Calculated properties

A S-on-P substitution (S_{P}) in LaZnPO [P4/nmm] (in the growth that favours it most) was studied in r2SCAN with HSE06 band edges, where its formation energy (charge +1, Fermi level at VBM) equals -0.37 eV and its formation energy (charge 0, Fermi level at VBM) equals 1.05 eV.

The (11-2) surface of Y6PtSe2S3 [C2/m] (ending in Y6PtSe2S3 over Y6PtSe2S3) was studied in r2SCAN meta-GGA, where its work function equals 2.7 eV.

Within r2SCAN meta-GGA, a neutral Co vacancy in CoUS3 [Pnma] (Co-rich) is found to have a defect formation energy of 0.7 eV.

Within r2SCAN meta-GGA, the ordered ScIn0.25Al0.75(010) surface [Pmma] (InAl termination above 2 Sc and, on the other side, 2 Sc termination above 2 Al) is found to have a mean surface energy γ of 1.50 J/m² and a mean tensile surface stress averaged over in-plane directions of 1.5 N/m.

A Sn-on-Ge substitution (Sn_{Ge}) in ordered Ge0.1875Si0.8125 [P1] (site 1a at 0.5 0.82 0.06, in the growth that favours it most) was studied in r2SCAN with HSE06 band edges, where its formation energy with the Fermi level at midgap equals 0.51 eV.

Interstitial As in Rb2Mg5As4 [Cmcm] (in the growth that favours it most) was studied in r2SCAN+rVV10 with HSE06 band edges, where its formation energy with the Fermi level at midgap equals 1.92 eV.

Within r2SCAN+rVV10, the TlCrTe2(10-11) surface [P-3m1] (half a plane of Te termination above half a plane of Cr, half a plane of Te and Tl) is found to have a directionally averaged tensile surface stress of 0.6 N/m.

A N-on-S substitution (N_{S}) in Cs3Pr2PmS6 [C2/m] (site 8j at 0.23 0.34 0.69) was studied in r2SCAN+rVV10 with HSE06 band edges (remark: further charges may be stable; 4f levels left out), where its ε(+1/+2) − Ev equals 1.03 eV, its Ec − ε(+1/+2) equals 1.97 eV, its ε(−1/+1) − Ev equals 1.03 eV and its Ec − ε(−1/+1) equals 1.97 eV.

A Ga-site vacancy (V_{Ga}) in Cu3Ga3Te4Se2 [C2] (site 4c at 0.21 0.99 0.47) was studied in r2SCAN+rVV10 with HSE06 band edges (remark: further charges may be stable), where its number of unpaired spins in charge state -2 equals 1 and its number of unpaired spins in charge state -3 equals 0.00.

A random alloy of Al0.633Ru0.367As [F-43m] was studied in r2SCAN meta-GGA, where its mixing enthalpy equals 160.3 meV per atom, its ΔH_mix/[x(1 − x)] equals 1.381 eV per shared site, its total spin moment per atom equals 0.00 Bohr magnetons per atom, its ρ_calc equals 4.87 g cm⁻³ and its departure of the cell volume from Vegard's law (positive if larger) equals 0.9 %.

Within r2SCAN meta-GGA, a self-trapped electron in Bi2PdZrO6 [C2] is found to have a trapping energy E_trap of 0.43 eV, an energy level below the conduction band minimum of 1.23 eV, a structural distortion energy ΔE_dist of 0.80 eV and a barrier height for site-to-site hopping of 0.28 eV.

Diffusion of O-site F via O vacancies in LaAlO3 (lanthanum aluminate) [R-3c] (rhombohedral, triply positive) was studied in HSE06 hybrid DFT (remark: The guest and the vacancy have formal charges of one sign, so they may repel, and be kept together only by the definition), where its migration barrier for 3D diffusion equals 0.61 eV and its max. ETS over solute jumps equals 0.51 eV.

The (311) facet of zincochromite (zinc chromite) (half a plane of Cr termination above 3 O, from the bulk band edges) was studied in r2SCAN+U, where its E_vac − E_CBM equals 2.8 eV.

Within HSE06 hybrid DFT, a Zn–Li defect pair (Zn_{Al}–Li_{Al}) in 2H-aluminum nitride is found to have a pair binding energy ((Li_{Al}–Zn_{Al})^+1 formed from Li_{Al}^+1 + Zn_{Al}^0, energy released on pairing) of 0.17 eV, a pair binding energy ((Li_{Al}–Zn_{Al})^0 formed from Li_{Al}^0 + Zn_{Al}^0, energy released on pairing) of 0.33 eV, a pair binding energy ((Li_{Al}–Zn_{Al})^-1 formed from Li_{Al}^0 + Zn_{Al}^-1, energy released on pairing) of 0.31 eV, a pair binding energy ((Li_{Al}–Zn_{Al})^-2 formed from Li_{Al}^-1 + Zn_{Al}^-1, energy released on pairing) of -0.25 eV and a pair binding energy ((Li_{Al}–Zn_{Al})^-3 formed from Li_{Al}^-2 + Zn_{Al}^-1, energy released on pairing) of -1.17 eV.

A W-site vacancy (V_{W}) in YWN3 [C2/c] was studied in r2SCAN with HSE06 band edges (remark: further charges may be stable), where its ε(+2/+3) − Ev equals 0.54 eV, its Ec − ε(+2/+3) equals 2.84 eV, its ε(0/+2) − Ev equals 1.55 eV, its Ec − ε(0/+2) equals 1.83 eV, its ε(−1/0) − Ev equals 2.53 eV and its Ec − ε(−1/0) equals 0.84 eV.

the LaMgZn2(100) surface [Fm-3m] (half a plane of Zn termination above LaMg) was studied in r2SCAN meta-GGA, where its work function equals 3.7 eV.